DFT results

PBEsol predicts that Ba2SnTiO6 in #38 (+3% uniaxial strain along [010], other dimensions held) has an average nearest-neighbour interatomic distance of 2.130 angstrom, a shortest Ba nearest-neighbour distance of 2.809 angstrom and a largest Ba–ligand distance in the first coordination shell of 3.006 angstrom.

PBEsol gives In3Ga2AlN6 in #156 (+3% shear strain between [11-20] and [1-100]) an average nearest-neighbour interatomic distance of 1.989 angstrom, a shortest N nearest-neighbour distance of 1.868 angstrom and a largest N–ligand distance in the first coordination shell of 2.180 angstrom.

r2SCAN predicts that a nanosheet of PdNb2S3Se3 (+1.2% biaxial strain in its plane) has an average nearest-neighbour interatomic distance of 2.453 angstrom, a vertical distance between the top and bottom atoms of 3.459 angstrom, a shortest Se nearest-neighbour distance of 2.462 angstrom and a largest Se–ligand distance in the first coordination shell of 3.379 angstrom.

PBEsol predicts that KMnAs in #129 (on the lattice of KMnSb) has an average nearest-neighbour interatomic distance of 2.880 angstrom and an average nearest-neighbor distance at the 4-coordinate As site of 2.588 angstrom.

r2SCAN predicts that Sn in #220 has an average nearest-neighbour interatomic distance of 3.237 angstrom, a unit-cell parameter a of 6.922 angstrom and an average nearest-neighbor distance at the 8-coordinate Sn site of 3.237 angstrom.

PBEsol gives NiW in #123 (+2.4% shear strain between [100] and [001]) an average nearest-neighbour interatomic distance of 2.607 angstrom, a shortest Ni nearest-neighbour distance of 2.607 angstrom and a largest Ni–ligand distance in the first coordination shell of 2.652 angstrom.

PBEsol gives AuPdNi2 in I-4m2 an average nearest-neighbour interatomic distance of 2.625 angstrom, a unit-cell parameter a of 3.713 angstrom, a c of 7.652 angstrom and an average nearest-neighbor distance at the 12-coordinate Au site of 2.652 angstrom.

PBE predicts that TiVO3 in #161 (-2.4% biaxial strain in the (11-20) plane, other dimensions held) has an average nearest-neighbour interatomic distance of 1.969 angstrom, a shortest O nearest-neighbour distance of 1.964 angstrom and a largest O–ligand distance in the first coordination shell of 2.087 angstrom.

PBE predicts that Ba2PbSn3O9 in P4/mmm (+2.4% shear strain between [100] and [001]) has an average nearest-neighbour interatomic distance of 2.242 angstrom, a shortest Ba nearest-neighbour distance of 2.922 angstrom and a largest Ba–ligand distance in the first coordination shell of 2.988 angstrom.

r2SCAN predicts that W2Si3C5 in I-4m2 (-3% biaxial strain in the (001) plane, other dimensions held) has an average nearest-neighbour interatomic distance of 1.886 angstrom, a shortest W nearest-neighbour distance of 1.960 angstrom and a largest W–ligand distance in the first coordination shell of 2.041 angstrom.

PBE+D3(BJ) gives Ga4Te2SeS in #156 an average nearest-neighbour interatomic distance of 2.501 angstrom, a unit-cell parameter a of 3.903 angstrom, a c of 15.98 angstrom and an average nearest-neighbor distance at the 4-coordinate Ga site of 2.530 angstrom.

LDA predicts that a nanosheet of HfSSe (+1.6% uniaxial strain along a shortest lattice vector, other dimensions held) has an average nearest-neighbour interatomic distance of 2.548 angstrom, a vertical distance between the top and bottom atoms of 3.163 angstrom, a shortest Se nearest-neighbour distance of 2.631 angstrom and a largest Se–ligand distance in the first coordination shell of 2.657 angstrom.

PBEsol gives AgAu3O2 in #166 (+1.5% biaxial strain in the (0001) plane, other dimensions held) an average nearest-neighbour interatomic distance of 2.074 angstrom, a shortest Ag nearest-neighbour distance of 2.317 angstrom and a largest Ag–ligand distance in the first coordination shell of 2.317 angstrom.

rev-vdW-DF2 predicts that TiSnS4 in #12 (on the lattice of HfSnS4) has an average nearest-neighbour interatomic distance of 2.499 angstrom and an average nearest-neighbor distance at the 6-coordinate Ti site of 2.482 angstrom.

PBE predicts that a nanosheet of VSeTe (on the lattice of MoSeTe) has an average nearest-neighbour interatomic distance of 2.567 angstrom, a vertical distance between the top and bottom atoms of 3.567 angstrom and an average nearest-neighbor distance at the 6-coordinate V site of 2.605 angstrom.

PBE predicts that Hf3VCN3 in #38 (+3% shear strain between [010] and [001]) has an average nearest-neighbour interatomic distance of 2.216 angstrom, a shortest V nearest-neighbour distance of 2.134 angstrom and a largest V–ligand distance in the first coordination shell of 2.303 angstrom.